crystal & symmetry & case & method & remark & calculated largest energy gap near the Fermi level [eV] & calculated E$_{gap}$ (HOMO-LUMO) [eV] & experiment \\
\hline
6H-CSi & P6$_{3}$mc & substitutional O impurity at the C site (O$_{\mathrm{C}}$) (site 3 of 3), 1 in 24 & r2SCAN+D3(BJ) & doubtful: the cell, or its vacuum, may be too small for this result & 0.564 & 0.564 & undoped CSi (6H, P63mc): band gap 2.9 eV (298 K) \\